Computed values

orthorhombic ZrNbSi (space group Pnma), (010)-oriented surface, 7.2 Å thick by r²SCAN -> surface energy 2.44 J/m2
monoclinic CaLaAgTe3 (space group P21/m), (010)-oriented surface, 4.3 Å thick by vdW-DF-cx (remark: doubtful: it includes the strain energy of another functional's geometry) -> surface energy 0.68 J/m2
tetragonal Ta4Mo5 (space group I4/mmm), (110)-oriented surface, 20.3 Å thick by r²SCAN+SOC -> surface energy 2.84 J/m2
tetragonal LaZr2Ir2 (space group I4/mmm), (100)-oriented surface, 4.5 Å thick by r²SCAN+SOC (remark: doubtful: it includes the strain energy of another functional's geometry) -> surface energy 1.50 J/m2